Computed values

| Formula | Symmetry | System | Method | Remark | Substitution energy [eV] |
|---|---|---|---|---|---|
| mercury zinc telluride Hg<sub>2</sub>ZnTe<sub>3</sub> | P1 | point defect Bi<sub>Te</sub> (site 5 of 6), 1-in-12 replacement | r2SCAN+D4 | doubtful: it includes the strain energy of another functional's geometry | 1.36 |
| ordered Si<sub>0.5</sub>Ge<sub>0.25</sub>Sn<sub>0.25</sub> | R3m | point defect Mg<sub>Sn</sub>, 1-in-7 replacement | DFT-LDA | doubtful: it includes the strain energy of another functional's geometry | 0.53 |